1. AlMn3O6 (P-1): r2SCAN+U avg. Bader vol. (Mn) 7.9 Å3, avg. Bader vol. (Al) 3.8 Å3, avg. Bader vol. (O) 13.7 Å3
2. Cs3PtO2 (Pnnm): r2SCAN+rVV10 avg. Bader vol. (Cs) 34.7 Å3, avg. Bader vol. (Pt) 33.1 Å3, avg. Bader vol. (O) 15.9 Å3